Simulation summary

Crystal & Space group & System & Theory & Remark & Result \\
\hline
Zr₃NbPd₂ & No. 123 & - & DFT-PBEsol & - & B0 143 GPa \\
InGa₂PAs₂ & No. 156 & substitutional selenium impurity at the phosphorus site (SeP) (site 2 of 2), 1 of 8 replaced & DFT-HSE06 & doubtful: it includes the strain energy of another functional's geometry & ΔE_sub 0.41 eV \\
Ca₂Pd₄InSn (101̄0) surface & No. 164 & 11.8-Å-thick slab & AM05 & - & WF 3.02 eV \\
alpha-magnesium sesquicarbide (001) surface & - & 3.7-Å-thick slab & DFT-PBEsol & - & ionization potential 3.95 eV \\